| formula | system | method | remark | distance from the attacked P to the leaving O [Å] | distance from the attacked P to the molecule's Br [Å] | distance from the molecule's Br to the transferred H [Å] | distance from the leaving O to the transferred H [Å] |
|---|---|---|---|---|---|---|---|
| amorphous phosphosilicate with a 1:8 phosphorus-to-silicon atom ratio (represented by Si32P4O74) | reaction P-O + HBr → P-Br + H-O of one molecule with one P-O bond, product structure for a typical bond of length 1.56 Å, where the P under attack has 4 O neighbors and the departing O has 1 P and 1 Si, at 127° to the bond | r²SCAN+rVV10 | the glass is a bond-switching model | 3.13 | 2.19 | 5.41 | 0.97 |